DFT results

- Cu substituting for In near the a-HfO2/a-In2O3 interface, 3.2 Å from interface 1 on the amorphous In2O3 side: HSE06 hybrid DFT (remark: one site in one model; a metastable level; the glass itself may hold the carrier; includes a wider rearrangement of the stack) thermodynamic charge-state transition energy (0/-1) measured from the valence band top of amorphous In2O3 1.42 eV